DFT results

Compound & Case & Theory & Remark & C 1s binding energy (referenced to the vacuum level of the adsorbate-free surface, calibrated to one measured line) [eV] \\
\hline
OH-terminated amorphous SiO$_2$ (4.1 OH nm⁻²) & C atom (in a molecule with no bond to the surface; bonded to 3 H and C; one of 2 alike) of intact adsorbed acetylacetone (enol), adsorption density 0.69 nm⁻² & PBEsol ΔSCF on r²SCAN+rVV10 geometries & its lab check passed, but had no case like this; one small patch, and a learned potential made the glass; the surface is metastable, as it has a lower form & 290.56 \\